| Formula | Space group | System | Method | Remark | Result |
|---|---|---|---|---|---|
| Ga3Al2BAs6 | Cm | - | PET-OMAD-S (machine-learned potential) | - | formation energy -0.2 eV/atom |
| Hf2GaN(10-10) | P63/mmc | 5.5 Å film | PBEsol | - | density of states within about 0.2 eV of the Fermi level 0.495 states/eV per atom |
| Mg3Pt12Ag | P4/mmm | neutral Pt vacancy (site 1 of 5), 32-atom cell | r²SCAN+SOC | - | density of states within about 0.4 eV of the Fermi level 0.752 states/eV per atom |
| HfMoSn3Se10 | Cm | - | rev-vdW-DF2 | - | formation energy -0.5 eV/atom |
| Sc4Pt2AuAg | R-3m | neutral H interstitial, 32-atom cell, from the pure elements | LDA | doubtful: it includes the strain energy of another functional's geometry | formation energy -0.5 eV |
| Ni2HfGe2(100) | I4/mmm | 5.7 Å film | HSE06 | doubtful | density of states within about 0.2 eV of the Fermi level 0.454 states/eV per atom |
| EuAuZn2Ge | Fmm2 | - | rev-vdW-DF2+U | - | density of states within about 0.4 eV of the Fermi level 0.344 states/eV per atom; spin polarisation near the Fermi level 5.97 %; largest spin moment on one atom 6.721 μB |
| Mg6ZrSc7 | Amm2 | - | PBEsol | - | density of states within about 0.4 eV of the Fermi level 1.108 states/eV per atom; energy of mixing from Mg3Zr4 and Mg3Sc4 in the I4/mmm structure -4.957 meV/atom |
| Cs2Pb2STe2(010) | C2/m | 7.9 Å film | PBEsol | - | surface energy 0.2 J/m2 |
| La8Pt2Se2Te3S | C2/m | - | PET-MAD-S 1.6 (machine-learned potential) | - | volume 30 Å³/atom |
| Mg2ZnSnSe4 | I-42m | - | HSE06 | - | theoretical band gap 1.5 eV |
| magnesium cyanamide | - | film with its surfaces parallel to the (11-20) planes, about 8 Å thick, with Cd for the outermost Mg | LDA | - | theoretical band gap 2.6 eV |
| Y4Au3Zn | P4/mmm | (110) surface, 12.6 Å film | r2SCAN | - | surface energy 1.1 J/m2 |
| CaZrFe4Si4 | P4/mmm | neutral Si vacancy (4-fold site), 40-atom cell, from the pure elements | SevenNet-l3i5 (machine-learned potential) | - | formation energy 3.3 eV |
| LaTa2Ir2 | I4/mmm | neutral La antisite on the Ta site, 25-atom cell | TM | - | density of states within about 0.4 eV of the Fermi level 0.599 states/eV per atom |
| Co2Pt | - | film with its surfaces parallel to the (001) planes, about 11 Å thick | PBEsol+SOC | - | work function 5.1 eV |
| La3Pt9AlB2 | P-3m1 | Lu at the La position (6-fold site), 1 in 6 | PBEsol | - | substitution energy 0.2 eV |
| Ca2RhPt3Si4 | P-4m2 | neutral Si vacancy (site 1 of 3), 40-atom cell | HSE06 | - | density of states within about 0.4 eV of the Fermi level 0.322 states/eV per atom |
| CaPtAl | - | film with its surfaces parallel to the (10-10) planes, about 12 Å thick (on the ordered crystal's own axes), with Zr for the outermost Ca | LDA | - | work function 3.5 eV |
| MgCdSe2 | Pmc21 | In substituting for Cd, 1 in 8 | TM | doubtful: it includes the strain energy of another functional's geometry | substitution energy 1.1 eV |
| Ti2Ni2Sn | P42/mnm | (100) surface, 13.5 Å film | LDA | doubtful: it includes the strain energy of another functional's geometry | surface energy 2.2 J/m2 |
| ScNi | Pm-3m | (110) surface, 4.4 Å film | r2SCAN | - | work function 3.2 eV |
| AgSbSe(010) | Pnma | 6.4 Å film | HSE06 | - | ionization potential 5.4 eV |
| CsBeBr3 | Cmc21 | - | MACE-MPA-0 (machine-learned potential) | - | lowest optical phonon at the zone centre (negative if imaginary) 28.76 cm⁻¹ |